First-principles data

A metal with a share of the trapped electrons at an O vacancy holding one H (charge -1; with two electrons trapped on metals) in amorphous Ga-Zn-O with Ga:Zn = 5:1 was studied in r2SCAN (remark: such values missed their lab check; a learned potential made the glass; some sites include a lasting rearrangement of the glass), where its average absolute C_Q of ⁷¹Ga, 5 sites with 4 O neighbours equals 20.2 MHz. A metal with a share of the trapped electrons at interstitial H (charge -1; with two electrons trapped on metals) in amorphous In-Ga-O with In:Ga = 3:1 was studied in HSE06 on r2SCAN geometries (remark: such values missed their lab check; a learned potential made the glass; some sites may ionize in a larger cell; some sites aren't minima in HSE06; some sites include a lasting rearrangement of the glass; most sites are probably less stable than at charge +1), where its gallium-71 quadrupolar coupling magnitude C_Q averaged across 8 sites where the atom is gallium equals 17.1 MHz, its min abs(C_Q) of ⁷¹Ga for 8 sites with Ga as that atom equals 13.6 MHz, its greatest absolute value of e²qQ/h (C_Q) for ⁷¹Ga among 8 such sites occupied by gallium equals 21.7 MHz and its 1σ spread in the absolute ⁷¹Ga quadrupole coupling constant C_Q across 8 sites where the atom is Ga equals 3.1 MHz. The metal atom (of those within 4 Å) whose 1s level changes most at interstitial H (charge +1) in amorphous InGaZnO4 (cooled at 3 K/ps) was studied in HSE06 on r2SCAN geometries (remark: such values missed their lab check; a learned potential made the glass; some sites include a lasting rearrangement of the glass), where its gallium-71 quadrupolar coupling magnitude C_Q averaged across 8 sites where the atom is gallium equals 18.3 MHz, its min abs(C_Q) of ⁷¹Ga for 8 sites with Ga as that atom equals 3.4 MHz, its greatest absolute value of e²qQ/h (C_Q) for ⁷¹Ga among 8 such sites occupied by gallium equals 34.4 MHz and its 1σ spread in the absolute ⁷¹Ga quadrupole coupling constant C_Q across 8 sites where the atom is Ga equals 10.3 MHz.